First-principles data

GGA-PBEsol run on CdLi₂Pt [F-43m] finished: E_form = -0.42 eV atom⁻¹
PET-MAD-S 1.6 (machine-learned potential) run on HgPbTe₂ [P4/mmm] finished: E_form = -0.25 eV atom⁻¹
PBE+D3 run on GaAl6SbAs6 [Imm2] (remark: doubtful: it includes the strain energy of another functional's geometry) finished: E_form = -0.40 eV atom⁻¹
PBE+D3(BJ) run on Ga2NP [P-4m2] (remark: doubtful: it includes the strain energy of another functional's geometry) finished: E_form = -0.26 eV atom⁻¹
PW91 run on ordered Na₀.₅K₁.₅S [Fd-3m] (remark: doubtful: it includes the strain energy of another functional's geometry) finished: E_form = -0.88 eV atom⁻¹
GGA-PBE run on Ba₂O₆SnTi [P4/mmm], started as P4/mmm finished: E_form = -2.61 eV atom⁻¹
PBE+D3(BJ) run on HfS₃SeZr [P3m1] finished: E_form = -1.59 eV atom⁻¹
BLYP run on Ni3Cu [R-3m] (remark: doubtful: it includes the strain energy of another functional's geometry) finished: E_form = 0.02 eV atom⁻¹
r²SCAN run on L12 Ni₃Pt [Pm-3m] (remark: doubtful: it includes the strain energy of another functional's geometry) finished: E_form = -0.09 eV atom⁻¹
MACE-MPA-0 (machine-learned potential) run on SrCaDySbO6 [F-43m] finished: E_form = -2.74 eV atom⁻¹
r²SCAN run on CuIr [P-6m2] (remark: doubtful: it includes the strain energy of another functional's geometry) finished: E_form = 0.12 eV atom⁻¹
MACE-MPA-0 (machine-learned potential) run on AuCoGe₂Mn₂ [P-6m2] (remark: not the ground state) finished: E_form = 0.00 eV atom⁻¹
LDA run on O₉Pb₃SnTi₂ [Cm] (remark: doubtful: it includes the strain energy of another functional's geometry) finished: E_form = -2.31 eV atom⁻¹
GGA-PBE run on C₂HfNb [P4/mmm] finished: E_form = -0.80 eV atom⁻¹
PBE+D3(BJ) run on TaMoAs2Cl2 [Cm] finished: E_form = -0.44 eV atom⁻¹
GGA-PBE run on B₆Co₂₁Lu₂ [Fm-3m] finished: E_form = -0.23 eV atom⁻¹
r2SCAN+rVV10 run on C₂Ge₂HfSi₃ [P3m1] (remark: doubtful: it includes the strain energy of another functional's geometry) finished: E_form = 0.08 eV atom⁻¹
GGA-PBEsol run on CrO₄Ti [Pmn2₁] finished: E_form = -2.48 eV atom⁻¹
GGA-PBE run on Au₃Rb₅ [P3m1] finished: E_form = -0.13 eV atom⁻¹
r²SCAN run on Ge₂HfO₆Zr [P4/mmm] (remark: doubtful: it includes the strain energy of another functional's geometry) finished: E_form = -2.26 eV atom⁻¹
GGA-PBE run on MoNi₂Rh [P3m1] (remark: doubtful: it includes the strain energy of another functional's geometry) finished: E_form = 0.06 eV atom⁻¹
SevenNet-0 (machine-learned potential) run on K3TaNb2O9 [P4/mmm] finished: E_form = -2.55 eV atom⁻¹
GGA-PBEsol run on ordered Ga₀.₅Al₀.₅ [R-3m] finished: E_form = 0.01 eV atom⁻¹
LDA run on C₆SiTa₅ [P31m] finished: E_form = -0.29 eV atom⁻¹